Simulation summary

RPBE on rescaled PBEsol geometries run on cubic RuAl [Pm-3m], large monolayer island on the Al-ended (100) surface, unreconstructed, Wulff construction at 0 K using steps along [010] and [011] (remark: the same calculation in r2SCAN+rVV10 missed its lab check) finished: ratio of maximum to minimum island width = 1.13, relative contribution of step edges parallel to [010] to the island perimeter = 38 %, relative contribution of step edges parallel to [011] to the island perimeter = 62 %